HSE06 gives Ga substituting for Sn in LaIr2SnSb (space group Cmme) (1 in 6) a density of states within about 0.4 eV of the Fermi level of 0.407 states/eV per atom.

r²SCAN predicts that a neutral gold antisite on the copper site (13-fold site) in tetragonal Au-Cu compound Au<sub>4</sub>Cu<sub>3</sub> (space group I4/mmm) (35-atom cell, Cu-rich growth conditions) has a defect formation energy of 0.20 eV.

r²SCAN predicts that rhombohedral indium oxide In<sub>2</sub>O<sub>3</sub>(11-20) (space group R-3) (5.5 Å thick film) has a surface energy of 1.27 J/m².

r²SCAN gives a neutral nickel antisite on the zirconium site (10-fold site) in orthorhombic As<sub>2</sub>Ni<sub>4</sub>Sb<sub>2</sub>Zr<sub>3</sub> (space group Fmm2) (simulation box of 33 atoms) a mean outward shift of the defect site's first shell of neighbours of -0.063 Å and a largest shift of a host atom of 0.124 Å.

HSE06 gives a neutral platinum antisite on the iridium site in tetragonal yttrium iridium platinum silicide YIrPtSi<sub>2</sub> (space group P4/nmm) (simulation box of 40 atoms) a density of states within about 0.4 eV of the Fermi level of 0.260 states/eV per atom.

HSE06 gives the (010) surface of Sc6ZnAl5 (space group Cmmm) (7.1 Å film) a computed band gap of 0.00 eV.

HSE06 gives a neutral Ca interstitial in Ca3Mg3In8 (space group C2/m) (28-atom cell) a density of states within about 0.4 eV of the Fermi level of 0.325 states/eV per atom.

PET-MAD-S 1.6 (machine-learned potential) gives tetragonal Zr-Au-Ag compound Zr<sub>4</sub>AuAg(110) (space group P4/mmm) (9.2 Å thick film) a surface energy of 1.81 J/m².

r²SCAN predicts that rhombohedral Pb<sub>4</sub>SeSnTe<sub>4</sub>(11-20) (space group R-3m) (9.0 Å thick film) has an ionization potential of 4.76 eV.

r²SCAN gives tetragonal Mg-Au-In compound Mg<sub>3</sub>Au<sub>2</sub>In (space group P4/mmm) an energy of formation of -0.46 eV per atom.

GGA-PBEsol gives Ta substituting for Sr in SrYZn2Ga2 (space group C2/m) (1 in 4) a density of states within about 0.4 eV of the Fermi level of 0.367 states/eV per atom.

r²SCAN gives a neutral missing oxygen atom (site 2 of 3) in monoclinic potassium tantalum oxide KTaO<sub>3</sub> (space group C2/m) (30-atom simulation cell, with respect to the elemental phases) a defect formation energy of 6.82 eV.

r²SCAN predicts that orthorhombic Pt-Pd-Ni compound Pt<sub>5</sub>PdNi<sub>6</sub> (space group Immm) has a volume of 13.1 Å³ per atom.

GGA-PBEsol predicts that titanium substituting for molybdenum in hexagonal cesium molybdenum sulfide CsMo<sub>3</sub>S<sub>3</sub> (space group P6<sub>3</sub>/m) (1 in every 12 substituted) has a substitution energy of -0.54 eV.

GGA-PBEsol predicts that cubic neptunium boride NpB<sub>12</sub>(001) (space group Fm-3m) (3.7 Å thick film) (remark: doubtful) has a net moment of 0.29 μB per atom.

GGA-PBEsol predicts that tetragonal Hf-Ru-Ni compound Hf<sub>5</sub>Ru<sub>4</sub>Ni(110) (space group P4/mmm) (6.8 Å thick film) has a work function of 4.40 eV.